First-principles data

Formula & Symmetry & Functional & Result \\
\hline
TiNi$_4$Ge$_3$ & Im$\bar{3}$m, no. 229 & GGA-PBEsol & lowest zone-centre optic mode frequency (negative when imaginary) -45.35 cm⁻¹ \\
AlNb$_2$TiC$_2$ & P3m1, no. 156 & GGA-PBEsol & electronic DOS in a window of about ±0.4 eV centered on the Fermi energy 0.341 states/eV per atom; VRH shear modulus G 136.7 GPa; modulus of elasticity (Hill average) 333.0 GPa; elastic constant C$_{11}$ 377.6 GPa; elastic constant C$_{12}$ 96.27 GPa; elastic constant C$_{13}$ 124.5 GPa \\